compound & symmetry & system & theory & remark & result \\
\hline
half-Heusler ZrNiGe(110) & F$\bar{4}$3m & t$_{film}$ = 6.2 Å & DFT-PBEsol & - & surface energy γ 2.32 J/m^2 \\
Fe$_4$Pt$_3$Ni & P4/mmm & - & DFT-PBEsol & - & cell volume per atom 12.8 Å3/atom \\
Ti$_2$NbGe$_6$(001) & C222 & t$_{film}$ = 13.5 Å & DFT-r2SCAN & - & mean NN distance 2.628 angstrom; film thickness (nucleus to nucleus) 11.52 angstrom; shortest interatomic contact 2.591 angstrom \\
Ba$_3$AlSb$_2$O$_9$ & P$\bar{3}$m1 & N$_\text{O}$ (next to 2 Sb), 1 of 18 replaced & DFT-HSE06 & - & average DOS within approximately ±0.4 eV of the Fermi level 0.035 states/eV per atom \\
WMo$_4$Si$_3$(101) & I4/mcm & t$_{film}$ = 10.9 Å & r2SCAN+SOC & - & work function Φ 4.48 eV \\
GdGa$_2$ & P6/mmm & - & DFT-PBEsol & - & magnetic moment 2.38 Bohr magnetons per atom \\
Ba$_2$GaBi$_5$ & I4mm & - & DFT (LDA) & - & average DOS within approximately ±0.4 eV of the Fermi level 0.508 states/eV per atom \\
ordered Ge$_{0.25}$Si$_{0.75}$(100) & Pmmn & hydrogen-terminated film, 9.7 Å thick & HISS & - & electron affinity 3.23 eV \\
HfPdCu & I4mm & (110) surface, 7.1 Å film & DFT-PBEsol & - & work function Φ 4.35 eV \\
Au$_2$Al & Fmmm & - & WC & - & average DOS within approximately ±0.4 eV of the Fermi level 0.231 states/eV per atom \\
cerium niobate (CeNbO$_4$) & I4$_1$/a & (001) facet, t$_{film}$ = 11.2 Å & TASK & - & maximum site-projected spin moment 0.999 μB \\
BaIrGaO6 & P312 & neutral H interstitial, 27-atom cell, from the pure elements & DFT-r2SCAN & - & defect formation enthalpy ΔH$_f$ -1.55 eV \\
LiTaCoAl & F$\bar{4}$3m & - & DFT (LDA) & - & calculated energy gap 0.86 eV \\
U$_2$SbN$_2$ & P$\bar{3}$m1 & Se$_\text{Sb}$, 1 of 6 replaced & DFT-r2SCAN & - & average DOS within approximately ±0.4 eV of the Fermi level 0.794 states/eV per atom; spin polarization near E$_F$ 86.06 %; net magnetic moment of the simulation cell (spin only) 19.62 μB; maximum site-projected spin moment 1.441 μB \\
Sc$_6$ON$_4$ & C2/m & - & SevenNet-l3i5 (machine-learned potential) & - & cell volume per atom 12.7 Å3/atom \\
Cs2OsO2F4 & C2/m & - & vdW-DF-cx & doubtful: it includes the strain energy of another functional's geometry & E$_{form}$ -2.27 eV per atom \\
SiTe & - & Al substituting for Si in a sheet, 1 in 18 & DFT-HSE06 & doubtful: it includes the strain energy of another functional's geometry & ΔE$_{sub}$ -0.56 eV \\
La5IrGa2 & Pbam & (010) surface, 12.1 Å film & DFT-HSE06 & doubtful: it includes the strain energy of another functional's geometry & surface energy γ 0.81 J/m^2 \\
alpha-lead dioxide(010) & - & t$_{film}$ = 5.9 Å & HSE12s & - & ionisation energy 8.79 eV \\
ZnC2O4 & P21/c & Ga substituting for Zn, 1 in 6 & DFT (LDA) & - & net magnetic moment of the simulation cell (spin only) 1 μB; maximum site-projected spin moment 0.077 μB \\
Ca$_4$Pd$_3$Cu & Pmm2 & - & SOGGA & - & average DOS within approximately ±0.4 eV of the Fermi level 0.382 states/eV per atom \\
RbTlIn$_2$I$_4$ & P2/m & Cd$_\text{Tl}$, 1 of 4 replaced & r2SCAN+SOC & doubtful: it includes the strain energy of another functional's geometry & ΔE$_{sub}$ 1.36 eV \\
RhCo4 & I4/mmm & (110) surface, 7.2 Å film & MACE-MPA-0 (machine-learned potential) & - & surface energy γ 2.38 J/m^2 \\
TaMnGe & P$\bar{6}$2m & - & MACE-MPA-0 (machine-learned potential) & - & E$_{form}$ -0.31 eV per atom \\